crystal & space group & case & functional & remark & result \\
\hline
Li$_2$FeBO$_4$ & Pc & - & r2SCAN+U & - & calculated density 3.29 g/cc; energy above the lowest-energy combination of other phases 40 meV/atom \\
TiCl$_3$ & P-1 & - & rev-vdW-DF2 & the magnetic order is undecided & net magnetic moment μ 0.0 μB per atom \\
Li3Ag3Sb2S6 & P1 & - & r2SCAN+rVV10 & - & calculated density 4.48 g/cc; energy above the lowest-energy combination of other phases 28 meV/atom; cohesive energy 3.37 eV/atom \\
Mn$_4$FeCl$_{10}$ & Pnnm & - & DFT-r2SCAN & - & net magnetic moment μ 0.0 μB per atom \\
BaRuVF$_9$ & R3m & - & r2SCAN+rVV10 & - & net magnetic moment μ 0.0 μB per atom \\
LaBr$_2$ & I4/mmm & - & DFT-PBE & - & calculated band gap E$_g$ 0.0 eV \\
Cs2F6Th & C2/m & - & DFT-PBEsol & - & average volume per atom 21 A^3/atom \\
Be$_8$SiAs$_4$ & I4/m & - & DFT-r2SCAN & - & net magnetic moment μ 0.0 μB per atom \\
ordered Rb$_{0.4}$Na$_{1.6}$O & I4/mmm & - & DFT-PBE & - & K$_0$ 36 GPa \\
Co7O10 & C2/m & - & r2SCAN+rVV10 & - & calculated density 5.97 g/cc; energy above the lowest-energy combination of other phases 140 meV/atom; cohesive energy 4.99 eV/atom; electronic density of states at the Fermi level N(E$_F$) 0.45 per eV per atom \\
BeMnCl$_4$ & I-4 & double counting: following, kelvin: 600 & PBEsol+DMFT at 600 K & - & magnetic-ion share of the DMFT DOS at the gap edge where that share is smaller (0 if gapless or if a wide band sets the gap) 35 %; mean persistent Mn moment (DMFT) 4.9 μ_B \\
K$_2$NaCrF$_6$ & P4/mmm & - & r2SCAN+U & - & maximum on-site magnetic moment 2.35 μ_B; μ_0M_s 0.00 T; magnetic energy difference ΔE = E$_{other}$ − E$_{FM}$ (lowest-energy other order) -15 meV per magnetic atom \\